Relaxed structures from a DFT study of Si on Ga's site at the Ga core of the 90° Shockley partial in GaSb (F-43m)

They can include metastable forms and reference structures, such as a clean host or a free molecule. Learned potentials proposed many of the starting structures, and made any amorphous part.

The defect in the dipole's cell (Ga287Sb288Si, charge -1), relaxed in r2SCAN:
576
Lattice="21.2393 -21.3152 0.0118 23.7565 21.3152 -0.032 0 0 17.3492" pbc="T T T"
Sb 22.12 -18.205 0.02
Ga 24.593 -17.305 0.018
Sb 16.972 -14.643 0.012
Sb 24.487 -14.648 0.013
Ga 19.479 -13.752 0.017
Ga 26.952 -13.712 0.007
Sb 11.881 -11.102 0.02
Sb 19.443 -11.086 0.014
Sb 26.921 -11.072 0.005
Ga 21.953 -10.205 0.012
Sb 29.43 -7.557 0.001
Sb 21.988 -7.544 0.016
Ga 16.979 -6.655 0.009
Ga 24.497 -6.651 0.012
Ga 31.924 -6.696 0.016
Ga 9.301 -6.628 0.018
Sb 31.968 -4.051 0.014
Sb 9.201 -3.961 0.021
Sb 17.109 -3.989 0.01
Sb 24.622 -3.992 0.016
Ga 4.148 -3.105 0.022
Ga 19.664 -3.111 0.016
Ga 27.139 -3.095 0.012
Sb 20.034 -0.464 0.021
Ga 22.556 0.458 0.018
Sb 38.347 3.048 -0.003
Sb 22.868 3.106 0.013
Sb 15.51 3.227 0.024
Ga 33.088 3.904 0.035
Ga 18.021 4.042 0.014
Ga 25.399 4.007 0.016
Ga 40.838 4.008 -0.01
Sb 33.1 6.599 0.004
Sb 18.055 6.678 0.008
Sb 25.507 6.666 0.008
Ga 28.034 7.54 0.012
Ga 35.63 7.516 -0.011
Ga 20.546 7.562 0.003
Sb 13.125 10.192 -0.014
Sb 20.568 10.21 0
Sb 28.066 10.207 0.003
Ga 15.617 11.036 0.006
Ga 23.059 11.106 -0.004
Ga 30.583 11.092 0.009
Sb 15.594 13.663 0.025
Sb 23.021 13.761 -0.01
Sb 30.554 13.764 -0.005
Ga 25.514 14.655 -0.009
Sb 25.41 17.312 -0.016
Ga 20.409 18.186 -0.027
Ga 34.475 -3.272 0.118
Sb 3.787 -0.448 0.112
Ga 8.63 0.443 0.088
Ga 1.249 0.453 0.051
Si 14.998 0.704 0.348
Sb 35.006 -0.689 0.52
Ga 12.672 0.667 1.33
Sb 37.583 -0.655 1.935
Sb 13.208 -3.874 2
Sb 11.884 3.154 2.014
Sb 30.625 -11.09 2.15
Ga 13.167 -6.566 2.096
Ga 38.018 -3.26 2.141
Ga 15.823 -3.051 2.13
Ga 7.027 4.061 2.129
Ga 9.412 7.6 2.101
Sb 21.651 17.29 2.147
Ga 24.119 18.196 2.149
Sb 18.383 -18.197 2.182
Ga 20.87 -17.294 2.187
Sb 20.75 -14.639 2.182
Sb 28.187 -14.616 2.159
Ga 15.657 -13.798 2.181
Ga 23.242 -13.751 2.179
Sb 15.652 -11.108 2.174
Sb 23.203 -11.095 2.177
Ga 33.123 -10.271 2.165
Ga 10.622 -10.172 2.193
Ga 18.174 -10.208 2.186
Ga 25.693 -10.193 2.178
Sb 33.11 -7.649 2.173
Sb 10.629 -7.472 2.182
Sb 18.215 -7.532 2.194
Sb 25.725 -7.541 2.179
Ga 35.601 -6.845 2.228
Ga 20.745 -6.657 2.187
Ga 28.221 -6.653 2.171
Sb 5.455 -3.97 2.199
Sb 20.875 -3.993 2.198
Sb 28.331 -3.999 2.181
Ga 23.409 -3.091 2.186
Ga 30.837 -3.127 2.201
Ga 7.959 -3.022 2.234
Sb 31.15 -0.473 2.183
Sb 16.4 -0.403 2.231
Sb 23.762 -0.444 2.185
Ga 26.337 0.449 2.157
Ga 18.917 0.473 2.194
Ga 42.515 0.464 2.151
Sb 34.3 3.02 2.246
Sb 4.595 3.103 2.175
Sb 19.166 3.118 2.193
Sb 26.655 3.101 2.172
Ga 29.235 3.947 2.186
Ga 36.937 3.856 2.155
Ga 21.668 4.014 2.182
Ga 14.283 4.153 2.173
Sb 29.305 6.628 2.171
Sb 36.889 6.567 2.153
Sb 21.767 6.667 2.174
Sb 14.357 6.761 2.167
Ga 31.849 7.495 2.195
Ga 16.853 7.567 2.18
Ga 24.271 7.564 2.175
Sb 16.856 10.195 2.181
Sb 24.306 10.223 2.169
Sb 31.869 10.193 2.173
Ga 19.331 11.095 2.168
Ga 26.813 11.115 2.168
Sb 19.287 13.739 2.161
Sb 26.787 13.778 2.163
Ga 21.762 14.639 2.158
Ga 29.296 14.679 2.168
Sb 23.781 20.855 2.165
Sb 35.598 -4.234 2.278
Ga 5.092 0.46 2.259
Sb 7.686 -0.357 2.414
Ga 33.665 0.429 2.459
Sb 12.685 -0.385 3.86
Ga 12.072 -2.986 4.227
Ga 38.659 0.434 4.215
Ga 10.672 4.104 4.234
Sb 10.658 6.732 4.247
Sb 16.967 -14.657 4.345
Sb 24.48 -14.651 4.349
Ga 19.476 -13.762 4.349
Ga 26.956 -13.756 4.342
Sb 19.446 -11.098 4.348
Sb 26.91 -11.11 4.342
Ga 14.391 -10.165 4.331
Ga 21.955 -10.212 4.346
Ga 29.391 -10.23 4.326
Sb 21.994 -7.552 4.348
Sb 29.391 -7.598 4.341
Sb 14.407 -7.467 4.306
Ga 31.884 -6.787 4.34
Ga 16.947 -6.596 4.348
Ga 24.498 -6.649 4.346
Sb 24.626 -3.995 4.348
Sb 41.24 -0.464 4.262
Ga 1.244 0.457 4.342
Sb 15.447 3.117 4.303
Sb 22.876 3.105 4.346
Sb 38.31 3.085 4.317
Sb 8.206 3.226 4.328
Ga 25.411 4.001 4.341
Ga 40.83 3.994 4.311
Sb 18.042 6.647 4.348
Sb 25.521 6.667 4.335
Ga 20.532 7.543 4.343
Ga 35.629 7.499 4.332
Ga 13.129 7.6 4.339
Ga 28.048 7.555 4.332
Sb 13.121 10.22 4.338
Sb 20.561 10.194 4.335
Sb 28.091 10.23 4.329
Ga 23.049 11.097 4.337
Ga 30.615 11.136 4.334
Sb 23.009 13.752 4.329
Sb 30.621 13.828 4.328
Ga 18.048 14.606 4.338
Ga 25.5 14.643 4.327
Sb 25.385 17.299 4.32
Ga 20.405 18.2 4.312
Sb 22.125 -18.202 4.355
Ga 24.599 -17.301 4.356
Sb 11.882 -11.112 4.354
Ga 9.386 -6.505 4.36
Sb 31.919 -4.172 4.357
Sb 39.209 -4.064 4.351
Sb 17.034 -3.911 4.36
Sb 9.409 -3.791 4.361
Ga 34.381 -3.294 4.422
Ga 4.112 -3.116 4.354
Ga 19.617 -3.084 4.353
Ga 27.137 -3.093 4.352
Sb 3.759 -0.456 4.357
Sb 27.475 -0.451 4.362
Sb 19.964 -0.437 4.424
Ga 30.027 0.375 4.437
Ga 15.141 0.458 4.409
Ga 22.522 0.456 4.361
Sb 30.452 3.036 4.382
Ga 33.06 3.881 4.438
Ga 17.936 3.999 4.354
Sb 33.096 6.581 4.39
Ga 15.622 11.037 4.36
Sb 15.6 13.658 4.384
Ga 8.787 0.659 4.688
Sb 33.965 -0.728 4.783
Ga 11.071 0.659 5.679
Sb 11.826 3.139 6.376
Ga 9.428 7.577 6.439
Sb 18.354 -18.207 6.519
Ga 20.849 -17.309 6.522
Sb 20.736 -14.649 6.523
Sb 28.188 -14.61 6.523
Ga 15.696 -13.753 6.513
Ga 23.232 -13.762 6.52
Sb 15.67 -11.078 6.496
Sb 23.191 -11.104 6.519
Sb 30.633 -11.103 6.486
Ga 10.623 -10.177 6.523
Ga 18.187 -10.191 6.509
Ga 25.681 -10.204 6.509
Ga 33.118 -10.243 6.516
Sb 25.708 -7.553 6.518
Sb 33.107 -7.622 6.523
Sb 10.632 -7.478 6.524
Sb 18.22 -7.523 6.503
Ga 20.748 -6.656 6.511
Ga 28.203 -6.67 6.511
Ga 13.164 -6.558 6.495
Sb 5.43 -4.006 6.509
Sb 20.871 -3.998 6.509
Sb 28.296 -4.026 6.524
Sb 13.212 -3.863 6.485
Ga 37.956 -3.155 6.505
Ga 7.921 -3.051 6.51
Ga 23.401 -3.099 6.51
Ga 30.778 -3.136 6.497
Sb 31.373 -0.572 6.512
Sb 23.726 -0.45 6.517
Sb 37.686 -0.495 6.463
Ga 42.478 0.448 6.451
Ga 26.241 0.463 6.506
Sb 4.595 3.116 6.513
Sb 19.133 3.093 6.52
Sb 26.627 3.109 6.517
Ga 14.304 4.018 6.485
Ga 21.647 3.991 6.51
Ga 29.188 3.995 6.516
Ga 37.021 3.968 6.523
Ga 7.039 4.072 6.523
Sb 36.945 6.642 6.5
Sb 14.334 6.663 6.491
Sb 21.763 6.651 6.508
Sb 29.283 6.661 6.511
Ga 16.821 7.534 6.516
Ga 24.27 7.546 6.504
Ga 31.823 7.53 6.531
Sb 16.846 10.172 6.527
Sb 24.304 10.206 6.5
Sb 31.861 10.215 6.511
Ga 19.326 11.073 6.504
Ga 26.81 11.094 6.498
Sb 19.291 13.718 6.498
Sb 26.776 13.756 6.492
Ga 21.759 14.648 6.495
Ga 29.281 14.65 6.49
Sb 21.654 17.304 6.488
Ga 24.125 18.209 6.49
Sb 23.798 20.87 6.481
Ga 35.595 -6.793 6.559
Sb 35.563 -4.173 6.592
Ga 15.802 -3.005 6.565
Sb 7.34 -0.434 6.613
Ga 4.861 0.454 6.56
Ga 18.672 0.456 6.594
Sb 34.503 3.036 6.595
Sb 16.073 -0.346 6.747
Ga 35.204 0.446 6.762
Sb 11.078 -0.413 8.191
Ga 29.951 0.403 8.539
Sb 14.439 -7.52 8.642
Ga 11.705 -3.006 8.554
Ga 38.852 0.399 8.645
Ga 10.682 4.093 8.56
Sb 10.649 6.718 8.608
Sb 22.118 -18.207 8.691
Ga 24.591 -17.308 8.689
Sb 24.485 -14.653 8.687
Sb 16.968 -14.645 8.688
Ga 19.473 -13.748 8.692
Ga 26.949 -13.72 8.681
Sb 11.876 -11.11 8.695
Sb 19.435 -11.082 8.688
Sb 26.913 -11.081 8.679
Ga 14.397 -10.202 8.67
Ga 21.945 -10.206 8.687
Ga 29.404 -10.216 8.655
Sb 29.413 -7.578 8.674
Sb 21.973 -7.546 8.69
Ga 24.48 -6.656 8.685
Ga 31.904 -6.729 8.694
Ga 9.302 -6.625 8.692
Ga 16.974 -6.645 8.682
Sb 31.924 -4.097 8.681
Sb 39.195 -4.077 8.658
Sb 9.21 -3.96 8.694
Sb 17.097 -3.981 8.68
Sb 24.591 -4 8.691
Ga 4.15 -3.103 8.692
Ga 19.649 -3.109 8.686
Ga 27.096 -3.096 8.68
Sb 20 -0.462 8.688
Sb 27.401 -0.453 8.68
Sb 41.359 -0.468 8.656
Ga 8.608 0.433 8.748
Ga 1.245 0.45 8.713
Ga 22.516 0.456 8.675
Sb 38.342 3.045 8.674
Sb 8.267 3.11 8.66
Sb 22.859 3.102 8.684
Sb 30.431 3.052 8.669
Sb 15.525 3.237 8.687
Ga 33.041 3.864 8.715
Ga 25.389 4.003 8.682
Ga 40.831 4.008 8.667
Ga 18.003 4.062 8.685
Sb 33.09 6.572 8.684
Sb 18.072 6.692 8.683
Sb 25.506 6.663 8.68
Ga 28.03 7.545 8.683
Ga 35.618 7.502 8.667
Ga 13.131 7.568 8.653
Ga 20.557 7.572 8.677
Sb 13.126 10.191 8.657
Sb 20.577 10.217 8.675
Sb 28.064 10.209 8.675
Ga 15.611 11.055 8.693
Ga 23.066 11.111 8.668
Ga 30.583 11.091 8.683
Sb 15.582 13.686 8.722
Sb 23.025 13.765 8.661
Sb 30.555 13.762 8.669
Ga 18.046 14.599 8.659
Ga 25.516 14.656 8.661
Sb 25.413 17.313 8.654
Ga 20.396 18.186 8.658
Ga 34.407 -3.286 8.787
Sb 3.785 -0.447 8.777
Ga 14.95 0.682 9.033
Sb 34.756 -0.692 9.125
Ga 12.656 0.667 10.007
Sb 13.221 -3.864 10.679
Sb 37.456 -0.581 10.655
Sb 11.875 3.155 10.697
Sb 28.189 -14.62 10.832
Sb 15.645 -11.114 10.848
Sb 30.628 -11.095 10.821
Ga 33.131 -10.287 10.841
Sb 33.117 -7.666 10.842
Ga 28.204 -6.669 10.84
Ga 13.167 -6.555 10.771
Sb 28.293 -4.017 10.843
Ga 37.993 -3.164 10.823
Ga 15.844 -3.045 10.828
Sb 31.003 -0.485 10.788
Ga 26.191 0.464 10.839
Ga 42.536 0.464 10.82
Sb 4.593 3.101 10.847
Ga 36.936 3.835 10.838
Ga 29.204 3.971 10.848
Ga 7.026 4.058 10.798
Ga 14.282 4.155 10.809
Sb 36.879 6.551 10.83
Sb 21.768 6.659 10.846
Sb 14.354 6.762 10.847
Ga 9.415 7.596 10.772
Ga 16.85 7.566 10.849
Ga 24.27 7.562 10.847
Sb 24.307 10.221 10.841
Sb 31.868 10.19 10.848
Ga 19.333 11.096 10.842
Ga 26.813 11.116 10.841
Sb 19.291 13.74 10.835
Sb 26.788 13.779 10.835
Ga 21.766 14.638 10.831
Ga 29.296 14.681 10.84
Sb 21.658 17.288 10.818
Ga 24.125 18.194 10.82
Sb 23.798 20.854 10.835
Sb 18.385 -18.199 10.854
Ga 20.87 -17.295 10.86
Sb 20.749 -14.64 10.855
Ga 15.648 -13.806 10.857
Ga 23.24 -13.755 10.853
Sb 23.197 -11.099 10.85
Ga 10.62 -10.172 10.866
Ga 18.165 -10.206 10.863
Ga 25.686 -10.2 10.851
Sb 25.709 -7.55 10.851
Sb 10.631 -7.471 10.855
Sb 18.199 -7.528 10.874
Ga 35.585 -6.787 10.921
Ga 20.73 -6.66 10.863
Sb 5.457 -3.969 10.87
Sb 20.849 -3.997 10.875
Ga 23.377 -3.096 10.861
Ga 30.79 -3.146 10.851
Ga 7.962 -3.022 10.905
Sb 16.406 -0.431 10.949
Sb 23.658 -0.444 10.877
Ga 18.897 0.449 10.889
Ga 5.091 0.459 10.928
Sb 34.28 2.979 10.926
Sb 19.155 3.101 10.854
Sb 26.627 3.104 10.851
Ga 21.653 4.003 10.855
Sb 29.291 6.645 10.851
Ga 31.842 7.49 10.867
Sb 16.858 10.195 10.855
Sb 35.568 -4.162 10.971
Sb 7.683 -0.358 11.085
Ga 33.479 0.417 11.144
Sb 12.656 -0.383 12.541
Ga 38.739 0.425 12.816
Ga 12.068 -2.981 12.9
Sb 41.301 -0.464 12.947
Ga 10.664 4.115 12.89
Sb 10.655 6.74 12.927
Sb 22.127 -18.204 13.028
Ga 24.6 -17.305 13.03
Sb 16.971 -14.656 13.018
Sb 24.48 -14.655 13.022
Ga 19.478 -13.761 13.022
Ga 26.956 -13.763 13.015
Sb 11.878 -11.116 13.028
Sb 19.444 -11.098 13.021
Sb 26.906 -11.118 13.014
Ga 14.389 -10.168 13.006
Ga 21.952 -10.214 13.02
Ga 29.387 -10.247 12.997
Sb 21.986 -7.556 13.022
Sb 29.38 -7.617 13.007
Sb 14.404 -7.471 12.98
Ga 31.88 -6.84 13.003
Ga 24.489 -6.656 13.019
Ga 16.944 -6.6 13.044
Ga 9.385 -6.504 13.032
Sb 31.876 -4.227 12.994
Sb 24.605 -4.001 13.02
Sb 39.211 -4.049 12.998
Sb 9.408 -3.792 13.036
Ga 4.117 -3.115 13.026
Ga 19.608 -3.089 13.044
Ga 27.112 -3.106 13.013
Sb 3.775 -0.454 13.036
Sb 27.369 -0.452 13.011
Ga 29.869 0.428 12.958
Ga 1.261 0.458 13.013
Sb 15.44 3.111 12.955
Sb 22.868 3.106 13.025
Sb 30.431 3.052 13.038
Sb 38.328 3.071 12.991
Sb 8.201 3.229 13.002
Ga 17.931 3.989 13.011
Ga 25.398 4.011 13.017
Ga 40.836 3.997 12.982
Sb 18.042 6.638 13.014
Sb 25.516 6.675 13.015
Ga 20.532 7.537 13.012
Ga 35.627 7.495 13.006
Ga 13.132 7.591 13.02
Ga 28.042 7.567 13.011
Sb 13.125 10.214 13.021
Sb 20.563 10.188 13.005
Sb 28.088 10.239 13.008
Ga 15.622 11.041 13.028
Ga 23.051 11.094 13.009
Ga 30.613 11.14 13.006
Sb 15.605 13.666 13.048
Sb 23.014 13.749 13.001
Sb 30.619 13.83 13.001
Ga 18.052 14.62 13.005
Ga 25.504 14.642 13.001
Sb 25.391 17.298 12.992
Ga 20.417 18.199 12.982
Sb 17.026 -3.917 13.062
Ga 34.298 -3.297 13.14
Sb 19.95 -0.441 13.127
Ga 15.119 0.454 13.082
Ga 22.495 0.46 13.08
Ga 33.062 3.872 13.108
Sb 33.091 6.576 13.064
Ga 8.778 0.662 13.363
Sb 33.822 -0.701 13.604
Ga 11.061 0.657 14.352
Sb 31.208 -0.655 14.958
Sb 11.802 3.141 15.043
Sb 37.726 -0.482 15.061
Ga 42.529 0.456 15.118
Ga 14.282 3.99 15.131
Ga 9.425 7.582 15.116
Sb 18.363 -18.207 15.191
Ga 20.855 -17.308 15.196
Sb 20.74 -14.649 15.195
Sb 28.187 -14.608 15.2
Ga 15.701 -13.752 15.185
Ga 23.234 -13.764 15.194
Sb 15.673 -11.078 15.17
Sb 23.191 -11.107 15.192
Sb 30.633 -11.098 15.163
Ga 10.621 -10.178 15.196
Ga 18.191 -10.199 15.188
Ga 25.681 -10.212 15.182
Ga 33.12 -10.243 15.194
Sb 25.702 -7.563 15.188
Sb 33.113 -7.619 15.199
Sb 10.628 -7.48 15.197
Sb 18.228 -7.534 15.185
Ga 35.603 -6.797 15.222
Ga 20.753 -6.66 15.191
Ga 28.198 -6.697 15.181
Ga 13.162 -6.57 15.17
Sb 28.267 -4.054 15.186
Sb 5.428 -4.004 15.185
Sb 20.88 -4.001 15.189
Sb 13.193 -3.876 15.161
Ga 30.763 -3.252 15.151
Ga 7.92 -3.051 15.183
Ga 23.41 -3.099 15.194
Ga 37.969 -3.148 15.153
Sb 23.749 -0.451 15.211
Ga 4.869 0.454 15.247
Ga 26.262 0.474 15.203
Sb 4.595 3.115 15.191
Sb 19.137 3.102 15.187
Sb 26.624 3.118 15.192
Ga 21.654 3.998 15.19
Ga 29.182 3.996 15.183
Ga 37.042 3.973 15.185
Ga 7.038 4.073 15.198
Sb 14.335 6.642 15.177
Sb 36.95 6.646 15.173
Sb 21.76 6.656 15.185
Sb 29.284 6.663 15.185
Ga 16.821 7.522 15.179
Ga 31.823 7.536 15.201
Ga 24.268 7.551 15.184
Sb 16.847 10.159 15.19
Sb 24.303 10.209 15.178
Sb 31.858 10.219 15.183
Ga 19.327 11.067 15.172
Ga 26.809 11.099 15.178
Sb 19.297 13.713 15.16
Sb 26.776 13.759 15.17
Ga 21.765 14.642 15.169
Ga 29.281 14.651 15.165
Sb 21.664 17.297 15.156
Ga 24.133 18.205 15.162
Sb 23.832 20.87 15.159
Sb 35.575 -4.171 15.255
Ga 15.774 -3.026 15.272
Sb 7.354 -0.432 15.303
Ga 18.693 0.472 15.299
Sb 34.524 3.041 15.267
Sb 16.06 -0.335 15.454
Ga 35.265 0.457 15.473
Sb 11.108 -0.414 16.862
Ga 11.697 -3.017 17.23
Ga 38.888 0.408 17.247
Ga 10.68 4.1 17.23
Ga 14.404 -10.203 17.344
Ga 29.412 -10.199 17.332
Sb 14.442 -7.523 17.316
Sb 39.213 -4.091 17.301
Sb 27.56 -0.455 17.301
Sb 41.389 -0.465 17.309
Ga 30.158 0.431 17.272
Sb 8.268 3.115 17.339
Sb 30.483 3.082 17.321
Sb 10.646 6.723 17.286
Ga 13.128 7.567 17.328
Ga 18.056 14.585 17.321
